GdFe2B2 (I4/mmm), (100) surface, 3.6 Å film; HISS; magnetic moment: 2.5 Bohr magnetons per atom
CsRbMgMnF₆ (Pmmm); PBEsol; magnetic moment: 0.5 Bohr magnetons per atom
Fe3Ni5 (R3m), (11-20) surface, 3.7 Å film; PBEsol; magnetic moment: 1.5 Bohr magnetons per atom
NbMnIrAl (F-43m), (110) surface, 8.6 Å film; HSE06; magnetic moment: 0.5 Bohr magnetons per atom
NaTbSe2 (R-3m); HSE06; magnetic moment: 1.5 Bohr magnetons per atom
(100)-oriented PuOF surface (P4/nmm), 7.8 Å film; PBEsol+SOC; magnetic moment: 1.6 Bohr magnetons per atom
InMnF₃ (C2/m); HSE06 (remark: not the ground state); magnetic moment: 1.0 Bohr magnetons per atom
GdNbO4 (C2/c), (110) surface, 9.6 Å film; HSEsol; magnetic moment: 1.2 Bohr magnetons per atom
Mn3SnC (Cmcm); HSE06 (remark: doubtful: it relaxed to a cell whose proportions differ from the given one's by over 8%); magnetic moment: 2.4 Bohr magnetons per atom; vs observed: Mn3SnC (perovskite, Pm-3m): saturation moment per atom = 0.42 μB (ferromagnetic, per Mn atom)
(010)-oriented EuIrSn₂ surface (Cmcm), 5.5 Å film; HSE06; magnetic moment: 1.7 Bohr magnetons per atom
(112̄0)-oriented CoNiCu₂ surface (R3̄m), 4.9 Å film; r²SCAN; magnetic moment: 0.6 Bohr magnetons per atom
(010)-oriented V₅Mn₆Ge surface (Cmmm), 6.0 Å film; r²SCAN+rVV10 (remark: doubtful); magnetic moment: 0.5 Bohr magnetons per atom